First-principles data

- rhombohedral Ag₃SeF (space group R3): PBEsol+D3 (remark: doubtful: it relaxed to a cell whose proportions differ from the given one's by over 8%) isotropic shear modulus μ (Hill approximation) 6.68 GPa, polycrystalline Young's modulus (Hill) 19.50 GPa, elastic stiffness constant C11 119.4 GPa, elastic stiffness constant C12 106.1 GPa, elastic stiffness constant C13 51.01 GPa
- monoclinic yttrium niobate (space group P2/c): SevenNet-0+D3(BJ) (machine-learned potential) isotropic shear modulus μ (Hill approximation) 59.70 GPa, polycrystalline Young's modulus (Hill) 157.5 GPa, highest Γ-point phonon frequency of the simulation cell 769.5 1/cm, ν_VRH 0.319, isotropic aggregate VP 6.400 km s⁻¹, isotropic aggregate VS 3.300 km s⁻¹
- Pd2Ni4AgAuSn4 (space group Immm): MACE-MPA-0 (machine-learned potential) isotropic shear modulus μ (Hill approximation) 38.06 GPa, polycrystalline Young's modulus (Hill) 100.8 GPa, highest Γ-point phonon frequency of the simulation cell 213.8 1/cm, mixing enthalpy with respect to Cmmm PdNi₂AgSn₂ and Cmmm PdNi₂AuSn₂ 0.239 meV/atom, ν_VRH 0.324, isotropic aggregate VP 3.975 km s⁻¹
- cubic ZrRuCoAl (space group F4̄3m): PET-OMat-S (machine-learned potential) isotropic shear modulus μ (Hill approximation) 87.13 GPa, polycrystalline Young's modulus (Hill) 224.7 GPa, elastic stiffness constant C11 301.3 GPa, elastic stiffness constant C12 116.2 GPa, elastic stiffness constant C44 83.70 GPa, ν_VRH 0.289
- hexagonal Zr₂TiMnAl₃ (space group P6mm): SevenNet-l3i5 (machine-learned potential) (remark: doubtful: this method may have relaxed the cell to another structure than the given one) isotropic shear modulus μ (Hill approximation) 50.99 GPa, polycrystalline Young's modulus (Hill) 134.2 GPa, elastic stiffness constant C11 187.2 GPa, elastic stiffness constant C12 92.17 GPa, elastic stiffness constant C13 74.61 GPa, elastic stiffness constant C33 234.8 GPa
- tetragonal Zr₄NiPd (space group I422): MACE-MPA-0 (machine-learned potential) isotropic shear modulus μ (Hill approximation) 27.66 GPa, polycrystalline Young's modulus (Hill) 76.87 GPa, elastic stiffness constant C11 161.9 GPa, elastic stiffness constant C12 110.7 GPa, elastic stiffness constant C13 84.14 GPa, elastic stiffness constant C33 165.7 GPa
- tetragonal magnesium oxide (space group P4₂/mnm): r²SCAN isotropic shear modulus μ (Hill approximation) 41.31 GPa, polycrystalline Young's modulus (Hill) 111.2 GPa, elastic stiffness constant C11 135.8 GPa, elastic stiffness constant C12 103.6 GPa, elastic stiffness constant C13 103.0 GPa [expt.: MgO (Fm-3m): shear modulus 131 GPa; MgO (NaCl type, Fm-3m): Young's modulus 310 GPa (polycrystal)]
- PtPdAl2 (space group Fm-3m): PET-OMAD-S (machine-learned potential) isotropic shear modulus μ (Hill approximation) 45.29 GPa, polycrystalline Young's modulus (Hill) 124.8 GPa, elastic stiffness constant C11 193.1 GPa, elastic stiffness constant C12 158.2 GPa, elastic stiffness constant C44 83.93 GPa, ν_VRH 0.378
- tetragonal BaMg₄Pb₂Si (space group P4/mmm): PET-MAD-S 1.6 (machine-learned potential) isotropic shear modulus μ (Hill approximation) 29.94 GPa, polycrystalline Young's modulus (Hill) 71.98 GPa, elastic stiffness constant C11 86.02 GPa, elastic stiffness constant C12 17.95 GPa, elastic stiffness constant C13 20.75 GPa, elastic stiffness constant C33 72.30 GPa
- GaAl4As4Bi (space group I-4m2): GGA-PBEsol isotropic shear modulus μ (Hill approximation) 35.09 GPa, polycrystalline Young's modulus (Hill) 89.08 GPa, elastic stiffness constant C11 120.0 GPa, elastic stiffness constant C12 25.53 GPa, elastic stiffness constant C13 47.99 GPa
- hexagonal CaAlSbO (space group P6₃mc): PET-MAD-S 1.6+D3(BJ) (machine-learned potential) isotropic shear modulus μ (Hill approximation) 37.17 GPa, polycrystalline Young's modulus (Hill) 93.03 GPa, elastic stiffness constant C11 118.3 GPa, elastic stiffness constant C12 43.15 GPa, elastic stiffness constant C13 35.09 GPa, elastic stiffness constant C33 101.2 GPa
- orthorhombic La₂Pd₃ (space group Immm): MACE-MPA-0 (machine-learned potential) isotropic shear modulus μ (Hill approximation) 9.24 GPa, polycrystalline Young's modulus (Hill) 26.41 GPa, ν_VRH 0.428, isotropic aggregate VP 2.942 km s⁻¹, isotropic aggregate VS 1.041 km s⁻¹, Debye characteristic temperature from elastic data 123.4 K